Calculated properties

| formula | system | theory | remark | result |
|---|---|---|---|---|
| monoclinic hafnium oxide | yttrium–zirconium complex (YHf–ZrHf), charge 0, spin 1/2, about C1 symmetry, nucleus: O with 1 Zr at 1.99 Å, 1 Hf at 2.10 Å and 1 Y at 2.16 Å, 2.9 Å from the atom with the most spin | r2SCAN on HSE06 geometries | - | quadrupole coupling eQVzz/h of ¹⁷O -1.02 MHz; net spin on the atom (in its Voronoi cell) 0.037 electrons |
| (2×1)-reconstructed Si$_{0.5}$Ge$_{0.5}$(100) surface with each dimer atom capped by a single H | band of the antisymmetric C-H stretch of CH3 bonded to C (6 modes per cell) at the reacting site after the step Si-H* + Hf(NEtMe)4 → Si-Hf(NEtMe)3* + HNEtMe, 1.2 nm² cell | r2SCAN+rVV10 | not checked against measurements; one random arrangement of the alloy; the product may have lower forms | infrared intensity (per cell, field normal to the surface) 33 km/mol |
| 2H-MoS2 (P63/mmc) with Cl on 6.25% of the S sites (2.3×10²¹ cm⁻³) | bulk layered crystal, periodic array of neutral dopants, at the undoped r2SCAN+rVV10 lattice, site symmetry 3m, no spin-orbit coupling | TASK on r2SCAN+rVV10 geometries | not checked against measurements; another form is close in energy, and other methods may prefer it; its carriers are neither clearly free nor bound | shift of the valence band edge on doping (aligned at the host's cores) -0.054 eV; spectral weight kept by the valence band edge 97 %; share of the valence band edge on Cl 0.5 %; spin splitting of the valence band edge (minority minus majority) 0.061 eV |
| gaseous Hacac | name: acetylacetone (enol) | binary-encounter-Bethe (BEB) theory on G0W0 levels//ωB97X-D3(BJ) | not checked against measurements | electron energy at the peak of the ionization cross section 81 eV |